Calculations on BeCu2GeTe4 (I-42m, tetragonal) (same cell size and shape as BeCu2SiTe4) with r2SCAN+rVV10 yield a density of states within about 0.2 eV of the Fermi level of 0.094 states/eV per atom.
With TM, we obtain for Co2Ga2Ge (P-3m1) (remark: doubtful: the cell isn't fully relaxed) an energy of formation of -0.3 eV per atom.
Calculations on Si2SnGe (Cc, monoclinic) (uniaxially strained by +1% along [001]) with PBEsol yield a volume of 24 Å³ per atom.
With OFR2, we obtain for TaPt2 (Cmcm) (-0.75% uniaxial strain along [100]) a density of states within about 0.2 eV of the Fermi level of 0.409 states/eV per atom, an energy relative to the unstrained cell of 4.863 meV/atom and a uniaxial stress, positive in tension of -3.104 GPa.